F-43m CdTe(110) on F-43m BeSe(110) was studied in r2SCAN+rVV10 with HSE06 band edges, where its valence offset (film less substrate) equals 0.666 eV and its conduction offset (film less substrate) equals -1.38 eV.
Within r2SCAN+rVV10 with HSE06 band edges, a cubic Ge(100)/tetragonal MgH₂(100) stack is found to have a valence offset (film less substrate) of 3.35 eV and a conduction offset (film less substrate) of -0.856 eV.
Within r2SCAN+rVV10 with HSE06 band edges, a zinc-blende ZnTe(111)B/hexagonal MoSe₂(0001) stack, coincidence cell 2 is found to have a valence offset (film less substrate) of 0.797 eV and a conduction offset (film less substrate) of 1.43 eV.
a rhombohedral Sb₂Te₃(0001)/cubic InP(111)B stack was studied in r2SCAN+rVV10 with HSE06 band edges, where its valence offset (film less substrate) equals 0.780 eV and its conduction offset (film less substrate) equals -0.390 eV.
a cubic BaSe(100)/SiC(100) [F4̄3m] stack was studied in r2SCAN+rVV10 with HSE06 band edges, where its valence offset (film less substrate) equals -1.02 eV and its conduction offset (film less substrate) equals -0.581 eV.
Within r2SCAN+rVV10 with HSE06 band edges, an orthorhombic Ba₂ZnSb₂(010)/trigonal SiO₂(011̄1) stack is found to have a valence offset (film less substrate) of 3.86 eV and a conduction offset (film less substrate) of -3.39 eV.
P42/mbc PdSe(100) on P63mc BeO(10-10) was studied in r2SCAN+rVV10 with HSE06 band edges, where its valence offset (film less substrate) equals 3.08 eV and its conduction offset (film less substrate) equals -5.61 eV.
Within r2SCAN+rVV10 with HSE06 band edges, a perovskite SrBiO₃(010)/cuprite Cu₂O(110) stack is found to have a valence offset (film less substrate) of 0.0785 eV and a conduction offset (film less substrate) of -0.784 eV.
Within r2SCAN+rVV10 with HSE06 band edges, C2/c V2Se9(110) on C2/m Ga2O3(100) is found to have a valence offset (film less substrate) of 2.61 eV and a conduction offset (film less substrate) of -0.0256 eV.
a cubic HfPdSn(110)/monoclinic BaBiO₃(111) stack was studied in r2SCAN+rVV10 with HSE06 band edges, where its valence offset (film less substrate) equals 0.571 eV and its conduction offset (film less substrate) equals 0.563 eV.
Within r2SCAN+rVV10 with HSE06 band edges, P63/mmc WS2(0001) on I-42d CuInSe2(110) is found to have a valence offset (film less substrate) of 0.0734 eV and a conduction offset (film less substrate) of 0.836 eV.
Within r2SCAN+rVV10 with HSE06 band edges, a rock-salt MgO(100)/PbFCl-type LaSF(001) stack is found to have a valence offset (film less substrate) of 0.790 eV and a conduction offset (film less substrate) of 5.13 eV.